With ωB97M-V//ωB97X-D3(BJ), we obtain for the exchange reaction MoO$_2$(CH$_3$)Cl(g) + Al(CH$_3$)$_3$(g) → MoO$_2$(CH$_3$)$_2$(g) + Al(CH$_3$)$_2$Cl(g) an Eckart tunnelling correction κ for the highest-energy TS at 100 °C of 1, an Eckart tunnelling correction κ for the highest-energy TS at 200 °C of 1, an Eckart tunnelling correction κ for the highest-energy TS at 300 °C of 1 and an Eckart tunnelling correction κ for the highest-energy TS at 400 °C of 1. Calculations on the gas-phase protolysis AlH(CH3)2 + PH3 → AlH(CH3)(PH2) + CH4 with ωB97M-V//ωB97X-D3(BJ) yield an Eckart tunnelling correction κ for the highest-energy TS at 100 °C of 3.7, an Eckart tunnelling correction κ for the highest-energy TS at 200 °C of 2.1, an Eckart tunnelling correction κ for the highest-energy TS at 300 °C of 1.6 and an Eckart tunnelling correction κ for the highest-energy TS at 400 °C of 1.4. Calculations on the gas-phase abstraction SiH(N(CH3)2)3 + O → SiH(N(CH2)(CH3))(N(CH3)2)2 + OH with ωB97M-V//ωB97X-D3(BJ) yield an Eckart tunnelling correction κ for the highest-energy TS at 100 °C of 1, an Eckart tunnelling correction κ for the highest-energy TS at 200 °C of 1, an Eckart tunnelling correction κ for the highest-energy TS at 300 °C of 1 and an Eckart tunnelling correction κ for the highest-energy TS at 400 °C of 1. With ωB97M-V//ωB97X-D3(BJ), we obtain for the gas-phase oxidative addition Ir(EtCp)(CO) + H2O → IrH(EtCp)(OH)(CO) an Eckart-barrier tunneling enhancement factor at the highest saddle point of the singlet route at 100 °C of 1, an Eckart-barrier tunneling enhancement factor at the highest saddle point of the singlet route at 200 °C of 1, an Eckart-barrier tunneling enhancement factor at the highest saddle point of the singlet route at 300 °C of 1 and an Eckart-barrier tunneling enhancement factor at the highest saddle point of the singlet route at 400 °C of 1.